Computed values

1. Cr5(PO4)4 [P-1]: r2SCAN+U and HSE06 static relative permittivity 7.4
2. monoclinic CaGeTe2 [Pm, no. 6]: r2SCAN and r2SCAN+rVV10 static relative permittivity 25.5